Computed values

Task: estimate the rVV10 result for hexagonal WMoTe4 (tungsten molybdenum telluride) (P-6m2) ([1-100] axis strained uniaxially by -0.8%).
Answer: mean transverse strain 0.186 %

Q: What does DFT-PBEsol give for TaN (P-62m) (-0.8% uniaxial strain along [0001])?
A: The mean transverse strain is 0.178 %.

Q: What does DFT-PBE give for beta-quartz SiO2 ([0001] axis strained uniaxially by -0.75%)?
A: The mean transverse strain is 0.307 %.

Task: estimate the DFT-r2SCAN result for D019 GaTi3 (P63/mmc) ([11-20] axis strained uniaxially by -0.75%).
Answer: mean transverse strain 0.249 %